Formula & Case & Functional & Interatomic distance in the F–Si bond to the surface before momentum transfer [angstrom] & net Bader charge of the kicked fluorine atom prior to recoil [e] \\
\hline
Cl-terminated Si(111) (initially one Cl per surface Si) with 7.8 Cl atoms per nm² replaced by F & recoil ejection of F from the surface, F recoil perpendicular to and away from the surface, outermost site, 1 F–Si surface bond, cell area 1.15 nm², 0 K & r²SCAN & 1.61 & -0.84 \\